Computed values

When TaScBa2O6 (#25) ([100] axis strained uniaxially by -1.5%) is calculated with GGA-PBE (remark: doubtful), the hole mass (harmonic mean over directions) is 1.700 m_e.

When TiSiO4 (#164) is calculated with rigid-ion Morse (force field), the volume is 20 Å³/atom.